| crystal | symmetry | system | method | remark | result |
|---|---|---|---|---|---|
| C | Fd-3m | H_i–Va_C, charge 0, spin 3/2, about C3v symmetry, nucleus: C with 4 C at 1.54 Å, 2.52 Å from the atom with the most spin, mean of 3 alike, the higher in isotropic coupling's size of 2 such | PBEsol on HSE06 geometries | a state with opposed spins is lower; not HSE06's ground state | ¹³C isotropic hyperfine parameter a_iso 3.31 MHz; dipolar ¹³C hyperfine coupling constant T (A∥ = a_iso + 2T) -0.41 MHz; net spin within the atom's Voronoi cell 0.013 electrons |
| 3C-SiC | F-43m | interstitial N, 3C polytype, charge +2, spin 1/2, about C2v symmetry, nucleus: C with 4 Si at 1.84 to 1.90 Å, 3.66 Å from the atom with the most spin, mean of 4 alike | PBEsol on HSE06 geometries | - | ¹³C isotropic hyperfine parameter a_iso 6.05 MHz; dipolar ¹³C hyperfine coupling constant T (A∥ = a_iso + 2T) 2.96 MHz; net spin within the atom's Voronoi cell 0.026 electrons |
| low quartz (SiO2) | - | C_Si–Al_Si, charge 0, spin 1/2, about C1 symmetry, nucleus: C with 3 O at 1.24 to 1.30 Å, part of the defect, 2.52 Å from the atom with the most spin | hybrid DFT (HSE06) | - | ¹³C isotropic hyperfine parameter a_iso -0.08 MHz; dipolar ¹³C hyperfine coupling constant T (A∥ = a_iso + 2T) 0.97 MHz; net spin within the atom's Voronoi cell -0.002 electrons |
| α-Al2O3 | - | C_i center, charge +1, spin 1/2, about C1 symmetry, nucleus: C with 2 O at 1.37 to 1.45 Å and 1 Al at 1.86 Å, part of the defect and with the most spin | hybrid DFT (HSE06) | this charge is never the stable one | ¹³C isotropic hyperfine parameter a_iso 153 MHz; dipolar ¹³C hyperfine coupling constant T (A∥ = a_iso + 2T) 87.4 MHz; net spin within the atom's Voronoi cell 0.724 electrons; local s-channel spin population (PAW-sphere projection) 0.035 electrons; p-projected spin magnetization within the atom's PAW sphere 0.438 electrons |